Calculated properties

PBEsol gives monoclinic SnGe2 (100) (C2/m, monoclinic) (18.9 Å layer with hydrogen surface passivation) a DOS within ~0.2 eV of E_F of 0.020 states/eV per atom and a surface energy γ relative to the bulk crystal and gas-phase H2 of 0.460 J/m2.
PBE gives tetragonal SnBi (100) (I-4m2, tetragonal) (9.3 Å slab) a DOS within ~0.2 eV of E_F of 0.512 states/eV per atom.
PBEsol gives the (001) surface of B20 NiSi (P213) (8.9 Å film) a DOS within ~0.2 eV of E_F of 0.311 states/eV per atom.
r2SCAN gives hexagonal LaAu2 (10-11) (P6/mmm, hexagonal) (10.8 Å slab) a DOS within ~0.2 eV of E_F of 0.739 states/eV per atom.